Computed values

crystal & theory & remark & insulator mass density ρ [g/cc] & ε_∞ of the gate dielectric \\
\hline
amorphous Mg2Nb2O7/4H-SiC heterojunction & r2SCAN & a learned potential made the glass & 3.827 & 3.555 \\
amorphous Ti0.9Ba0.1O1.9 on GaN & r2SCAN & a learned potential made the glass & 3.481 & 4.180 \\
amorphous Sr0.7Nb0.3O1.45/GaN heterojunction & r2SCAN & a learned potential made the glass & 4.317 & 3.255 \\
amorphous Ti0.9Al0.1O1.95/4H-SiC heterojunction & r2SCAN & a learned potential made the glass & 3.153 & 4.280 \\
amorphous Ti0.8Zr0.2O2 on SiGe3 & r2SCAN & a learned potential made the glass; this method failed its lab check & 3.674 & 4.590 \\
amorphous TixHf1−xO2 (x = 0.8)/4H-SiC heterojunction & r2SCAN & a learned potential made the glass & 4.379 & 4.513 \\
amorphous Sr0.7Ge0.3O1.3/Si heterojunction & r2SCAN & a learned potential made the glass; this method failed its lab check & 4.256 & 2.949 \\
amorphous Al0.9Hf0.1O1.13N0.28 on GaN & r2SCAN & a learned potential made the glass & 3.823 & 3.201 \\